Computed values

At the r2SCAN level, CaMn2As2 (space group P-3m1, no. 164) shows a G-modulus of 40 GPa and an elastic modulus of 97 GPa. At the r2SCAN level, Sc3MnNi8 (space group R3m, no. 160) shows an atomic volume of 13.1 A^3/atom. At the r2SCAN+rVV10 level, Rb2KAlO3 (space group C2/m, no. 12) shows a magnetization M of 0.00 μB per atom. According to HSE06 fit to orders, Monte Carlo, CsYMnSe3 (space group Cmcm, no. 63) (transition: Néel) (remark: from a model that lacks a coupling along its rows) has a Néel temperature T_N from a fit to HSE06 energies of magnetic orderings of 61 K. At the r2SCAN level, Cu3Be (space group P4/mmm, no. 123) shows a volumetric mass density of 7.92 g/cm^3, an energy above the convex hull of competing phases of 11 meV/atom, a cohesive energy of 3.91 eV atom⁻¹ and a N(E_F) of 0.27 per eV per atom. According to r2SCAN+DMFT at 600 K with a fixed double counting, TiMn6Al5 (space group Immm) has a magnetic-ion PDOS normalized to the total DOS at the poorer DMFT gap edge (0 when the gap is absent or determined by a wide band) of 0.00 % and a DMFT lasting moment m averaged over the Mn sites of 1.98 μ_B. According to r2SCAN+DMFT at 600 K with a fixed double counting, Fe5Al3 (space group P4/mbm, no. 127) has a magnetic-ion PDOS normalized to the total DOS at the poorer DMFT gap edge (0 when the gap is absent or determined by a wide band) of 0.00 %. According to r2SCAN, Y3Ni3Ga8 (space group Immm, no. 71) has a G-modulus of 69 GPa and an elastic modulus of 168 GPa.